Crystal; Symmetry; Case; Functional; Remark; Result
monoclinic ScIn2AlN4; #8; (010) surface plane, 6.8 Å slab; DFT (PBEsol); -; VBM depth below vacuum 5.0 eV
orthorhombic TiSnS4; #74; (110) surface plane, 5.0 Å slab; DFT (LDA); -; surface energy per unit area 0.5 J/m2
monoclinic WMoO6; #6; two-dimensional (2D) nanosheet, 2-layer slab; rev-vdW-DF2; doubtful; conduction band minimum below the vacuum level 7.2 eV
trigonal CuNiS2; #156; -; DFT (PBEsol); -; cell volume per atom 15 Å³ per atom